Simulation summary

formula & space group & case & theory & remark & result \\
\hline
PdTl & P6/mmm & wavelength: 633, thickness: 10 & PBEsol & - & CIELAB chroma 7; fraction of incident solar radiation absorbed by a flat surface 32 %; visible light transmittance of a 10 nm thick film 26 %; bandwidth of hyperbolic dispersion 0.00 eV \\
MgTi$_2$B$_2$O$_2$ & R-3m & - & r2SCAN & - & cell volume per atom 9 Å³ per atom \\
Ba$_2$CuO$_3$ & Immm & - & r2SCAN & - & calculated bandgap energy 0.9 eV \\
Cs2AuC6 & P-3m1 & - & PBE & - & volumetric mass density 4.91 g cm⁻³; formation energy ΔE$_{cp}$ relative to the most competing phases 36 meV atom⁻¹; E$_{coh}$ 5.82 eV/atom; density of states at the Fermi level 0.32 per eV per atom \\
Li4BaCd & P4/nmm & - & r2SCAN+rVV10 & - & magnetic moment per atom 0.0 μ_B/atom \\
sodium hexachloroplumbate & P312 & - & the Bethe-Salpeter equation (on r2SCAN's bands) & - & lowest singlet exciton binding energy from the Bethe–Salpeter equation 1.445 eV; first bright exciton energy above S$_1$ 411 meV; total oscillator strength f$_{tot}$ of the first bright exciton 0.10 per nm³; exciton singlet–triplet splitting 232.4 meV \\
SrTi$_2$N$_3$ & Immm & - & r2SCAN & - & volumetric mass density 4.96 g cm⁻³; formation energy ΔE$_{cp}$ relative to the most competing phases 45 meV atom⁻¹; density of states at the Fermi level 0.36 per eV per atom \\
LaLuMg$_2$ & Fm-3m & - & r2SCAN & - & formation energy per atom -0.1 eV/atom \\
TlAlW$_2$O$_8$ & P-3m1 & - & HSE06 & - & calculated E$_g$ (direct) 6.19 eV \\
B19 AuCd & - & - & PBEsol & - & logarithmic average phonon frequency ω$_{log}$ 6.8 meV; product λ⟨ω²⟩ of EPC constant and mean square phonon frequency 31 meV² \\
TiReTc2 & I4/mmm & - & r2SCAN & - & volumetric mass density 12.22 g cm⁻³; formation energy ΔE$_{cp}$ relative to the most competing phases 30 meV atom⁻¹; E$_{coh}$ 6.51 eV/atom; density of states at the Fermi level 0.72 per eV per atom \\
BiI$_2$Br & Pnma & - & r2SCAN+D4 & or more & effective hole mass m$_h$* along the direction of largest mass 50 m0 \\